First-principles data

[a fit to the RPA's screening (on r2SCAN's bands)] Hf3CO4 (R-3m): reciprocal screening length = 1.49 Å⁻¹
[a fit to the RPA's screening (on r2SCAN's bands)] Ba3SrAg8Si4S16 (F222): reciprocal screening length = 1.28 Å⁻¹